Computed values

When near-interfacial oxygen vacancy in the HfO2/GaN(0001) system (2.5 Å into the amorphous HfO2 from interface 1, the Ga face, (0001), of GaN against HfO2, total charge +1, reaction: H in the O vacancy → the vacancy + H on a nearby anion) is calculated with r²SCAN + harmonic transition-state theory (remark: one path at one site in one model; only H's modes are counted; no tunnelling; not checked against measurements), the deuterium kinetic isotope effect (kH/kD) on the forward rate constant at 125 °C is 2.2 and the deuterium kinetic isotope effect (kH/kD) on the forward rate constant at 400 °C is 1.7. We ran r²SCAN + harmonic transition-state theory on an O vacancy near the amorphous Al2O3/β-Ga2O3(-201) interface (1.0 Å into the amorphous Al2O3 from interface 2, total charge 0, reaction: the O vacancy + H2 → 2 H on its cations) (remark: one path at one site in one model; only H's modes are counted, with one too many at the saddle; no tunnelling; not checked against measurements) and found that its deuterium kinetic isotope effect (kH/kD) on the forward rate constant at 125 °C is 2.6, its deuterium kinetic isotope effect (kH/kD) on the forward rate constant at 400 °C is 1.9, its reverse-rate isotope ratio, H over D, at T = 125 °C is 1.7 and its reverse-rate isotope ratio, H over D, at T = 400 °C is 1.3.